At the r2SCAN+rVV10 level, Pnma SrZrO3(001) on Pm-3m BaSnO3(110), fit 2 shows a work of separation of 3.19 J/m², a shortest distance across of 2.06 Å and an interface dipole of -0.408 eV.
At the r2SCAN+rVV10 level, tetragonal CdSnAs₂(110)/cubic AlSb(110) shows a work of separation of 1.47 J/m², a shortest distance across of 2.43 Å and an interface dipole of 0.0169 eV.
At the r2SCAN+rVV10 level, cubic Al(100)/tetragonal ZnGa₂S₄(100) (remark: this method failed a lab check: work of separation) shows a work of separation of 0.910 J/m².
At the r2SCAN+rVV10 level, cubic LuNiSb(100)/cubic Si(100), fit 2 shows a work of separation of 2.25 J/m², a shortest distance across of 2.21 Å and an interface dipole of -1.13 eV.
At the r2SCAN+rVV10 level, tetragonal Mo₅Ge₃(110)/cubic Au(111) shows a work of separation of 2.95 J/m², a shortest distance across of 2.70 Å and a contact potential of -0.762 eV.
According to r2SCAN+rVV10, orthorhombic Sn₂S₃(101)/cubic LaAlO₃(110) has a work of separation of 0.339 J/m², a shortest distance across of 2.31 Å and an interface dipole of 0.235 eV.
At the r2SCAN+rVV10 level, orthorhombic FeP₂(010)/orthorhombic RuAl₂(101) shows a work of separation of 2.71 J/m², a shortest distance across of 2.32 Å and an interface dipole of 0.466 eV.
At the r2SCAN+rVV10 level, hexagonal MoP(101̄0)/tetragonal BPO₄(100), fit 2 (remark: this method failed a lab check: work of separation) shows a work of separation of 0.185 J/m².
At the r2SCAN+rVV10 level, Fm-3m Al(111) on I-43d Bi4Si3O12(100), fit 3 (remark: this method failed a lab check: work of separation) shows a work of separation of 1.32 J/m².
At the r2SCAN+rVV10 level, tetragonal Cu₂CdSnS₄(001)/cubic CdF₂(110) shows a work of separation of 0.634 J/m², a shortest distance across of 2.12 Å and an interface dipole of 0.129 eV.
According to r2SCAN+rVV10, Fm-3m Ag(111) on Pnma Ca2SiO4(010), fit 2 (remark: this method failed a lab check: work of separation) has a work of separation of 0.651 J/m².
At the r2SCAN+rVV10 level, tetragonal InGaSb₂(112) [zincblende (110)]/orthorhombic Na₂PtO₂(001) shows a work of separation of 0.477 J/m², a shortest distance across of 2.30 Å and an interface dipole of 1.57 eV.
According to r2SCAN+rVV10, tetragonal Nb₅Te₄(100)/cubic ZnTe(110) (remark: this method failed a lab check: work of separation) has a work of separation of 0.146 J/m².
At the r2SCAN+rVV10 level, rhombohedral Sr₃V₂O₈(011̄5)/tetragonal AlGaAs₂(100) [zincblende (110)], fit 2 shows a work of separation of 0.983 J/m², a shortest distance across of 1.83 Å and an interface dipole of -1.27 eV.
According to r2SCAN+rVV10, Pbam Ru5Si3(100) on P63/mmc Ru(0001), fit 2 has a work of separation of 4.90 J/m², a shortest distance across of 2.35 Å and a contact potential of -0.460 eV.
At the r2SCAN+rVV10 level, tetragonal HfO₂(100)/orthorhombic BeSiN₂(010) shows a work of separation of 2.28 J/m², a shortest distance across of 1.63 Å and an interface dipole of -2.07 eV.
At the r2SCAN+rVV10 level, R-3m LiCoO2(0001) on Fm-3m HoN(100) shows a work of separation of 1.36 J/m², a shortest distance across of 1.88 Å and an interface dipole of -1.57 eV.
At the r2SCAN+rVV10 level, Fe(110) on CaCO3(10−14) (calcite structure) (remark: this method failed a lab check: a work of adhesion's change between two substrates) shows a work of separation of 0.810 J/m², a work of adhesion (at most twice the metal's surface energy) of 0.814 J/m² and a contact angle of 136 degrees.
According to r2SCAN+rVV10, I-42d MgGeAs2(110) on P4mm BaTiO3(110) has a work of separation of 1.20 J/m², a shortest distance across of 1.89 Å and an interface dipole of 1.64 eV.
At the r2SCAN+rVV10 level, orthorhombic LaGaO₃(110)/hexagonal MoSe₂(0001) shows a work of separation of 0.364 J/m², a shortest distance across of 3.13 Å and an interface dipole of -0.109 eV.
At the r2SCAN+rVV10 level, TiSi₂(021) (Cmcm)/cubic YAg(110) shows a work of separation of 2.91 J/m², a shortest distance across of 2.57 Å and a contact potential of 1.55 eV.
At the r2SCAN+rVV10 level, Pnma MgB4(001) on P21/c As2S3(010) shows a work of separation of 1.86 J/m², a shortest distance across of 1.90 Å and an interface dipole of -0.973 eV.
According to r2SCAN+rVV10, monoclinic Ni₃Sn₄(001)/cubic Au(100) has a work of separation of 2.41 J/m², a shortest distance across of 2.69 Å and a contact potential of -0.809 eV.
According to r2SCAN+rVV10, cubic V₃Sb(100)/tetragonal MoO₂(001) has a work of separation of 3.59 J/m², a shortest distance across of 1.86 Å and a contact potential of -0.645 eV.